DFT results

Crystal & System & Method & Remark & Result \\
\hline
low-density a-InGaZnO4 model with ρ = 5.24 g·cm⁻³ & O atom (bonded to 1 In, 1 Ga and 1 Zn at 1.82 to 2.06 Å), defect-free, melt-quenched sample 5 & r2SCAN with semicore states & such values missed their lab check; a learned potential made the glass & quadrupole coupling C_Q of ¹⁷O 4.74 MHz \\
a-InGaZnO (In:Ga:Zn = 4:2:3) & O atom (bonded to 2 In, 1 Ga and 1 Zn; 2.77 Å from the defect) at an O vacancy (charge 0; the missing O was bonded to 3 In and 1 Zn; nearest metals In at 1.9 Å, In at 2.2 Å, Zn at 2.3 Å, In at 2.3 Å and Zn at 3.2 Å) & HSE06 on r2SCAN geometries & such values missed their lab check; a learned potential made the glass; it may ionize in a larger cell & quadrupole coupling C_Q of ¹⁷O 1.94 MHz \\
a-InGaZnO (In:Ga:Zn = 1:3:2) & O atom (bonded to 2 In and 1 Ga at 1.88 to 2.18 Å), defect-free, melt-quenched sample 3 & LAK on r2SCAN geometries & such values missed their lab check; a learned potential made the glass & quadrupole coupling C_Q of ¹⁷O 4.38 MHz \\
a-InGaZnO (In:Ga:Zn = 2:1:1) & O atom (bonded to 2 In, 1 Ga and 1 Zn; 2.56 Å from the defect) at an O vacancy holding one H (charge +1; as H on metal; the missing O was bonded to 2 In and 2 Zn; nearest metals Zn at 1.8 Å, Zn at 2.0 Å, In at 2.3 Å, In at 2.6 Å and Ga at 3.4 Å) & LAK on r2SCAN geometries & such values missed their lab check; a learned potential made the glass; the sign means little, as η is near 1 & quadrupole coupling C_Q of ¹⁷O 1.47 MHz \\
amorphous In-Zn oxide (In:Zn = 2:1) & O atom (neighbours In at 2.14 Å (which has 6 O), In at 2.15 Å (4 O), In at 2.22 Å (6 O); 2.65 Å from the defect) at interstitial H (charge -1; as H on metal; nearest metals Zn at 1.7 Å, In at 1.8 Å, Zn at 3.0 Å, In at 3.2 Å and In at 3.3 Å) & r2SCAN & such values missed their lab check; a learned potential made the glass; usually not the lowest form at this charge & quadrupole coupling C_Q of ¹⁷O 4.10 MHz; field-gradient asymmetry η 0.07 \\
a-InGaZnO (In:Ga:Zn = 1:1:2) & O atom (bonded to 1 In, 1 Ga and 2 Zn; 2.90 Å from the defect) at an O vacancy holding one H (charge -1; as H on metal; the missing O was bonded to 1 Ga and 2 Zn; nearest metals Ga at 1.8 Å, Zn at 2.0 Å, Zn at 2.6 Å, Zn at 3.2 Å and Zn at 3.7 Å) & HSE06 on r2SCAN geometries & such values missed their lab check; a learned potential made the glass; it may ionize in a larger cell; metals trap two of the electrons, and in HSE06 such forms are almost never as stable as charge +1; includes a lasting rearrangement of the glass & quadrupole coupling C_Q of ¹⁷O 2.37 MHz \\
amorphous indium gallium oxide with an atomic In:Ga ratio of 2:1 & O atom (bonded to 2 In and 1 Ga at 1.86 to 2.12 Å) (the higher in coupling of 2 such), defect-free, melt-quenched sample 2 & LAK on r2SCAN geometries & such values missed their lab check; a learned potential made the glass & quadrupole coupling C_Q of ¹⁷O 4.85 MHz \\
a-InGaZnO (In:Ga:Zn = 10:1:1) & O atom (bonded to 3 In; 2.93 Å from the defect) at interstitial H (charge -1; as a hydroxyl; nearest metals In at 2.6 Å, Zn at 2.6 Å, In at 2.7 Å, In at 2.8 Å and Zn at 2.9 Å) & HSE06 on r2SCAN geometries & such values missed their lab check; a learned potential made the glass; it may ionize in a larger cell; metals trap two of the electrons, and in HSE06 such forms are almost never as stable as charge +1; the sign means little, as η is near 1 & quadrupole coupling C_Q of ¹⁷O 3.42 MHz \\
amorphous In-Ga-Zn oxide (In:Ga:Zn = 1:1:4) & O atom (bonded to 4 Zn at 1.95 to 2.02 Å), defect-free, quenched sample 3 & LAK on r2SCAN geometries & such values missed their lab check; a learned potential made the glass & quadrupole coupling C_Q of ¹⁷O -1.27 MHz \\